Computed values

compound	case	theory	remark	trap depth E$_c$ − E$_t$ (−1/+1) [eV]	trap level E$_t$ − E$_v$ (−1/+1) [eV]
one N atom replacing one O atom in amorphous In-Ga-Zn oxide (In:Ga:Zn atomic ratio 1:3:2)	at an O site originally bonded to Ga at 1.84 Å, Ga at 1.85 Å, Zn at 1.99 Å	DD-PBE0	a learned potential made the glass; not checked against measurements, and a related check on crystals missed; one site in one model	1.53	2.45